Calculated properties

Q: What does DFT-r2SCAN give for a Ga atom (bonded to 5 O; 3.21 Å from the defect) at an O vacancy (charge +2; the missing O was bonded to 3 Ga; nearest metals Ga at 1.8 Å, Ga at 2.2 Å, Ga at 2.4 Å, Ga at 2.4 Å and Ga at 3.2 Å) in amorphous Ga2O3 (remark: not checked against measurements; a learned potential made the glass; includes a lasting rearrangement of the glass; without the cell's charged background, about 0.2 eV higher per unit of positive charge; with the core hole its sign may differ)?
A: The initial-state Ga 1s core-level binding energy shift relative to the Ga average in the defect-free film is 0.17 eV and the Ga 1s binding energy shift in the initial-state approximation, relative to the same atom without the defect is 0.32 eV.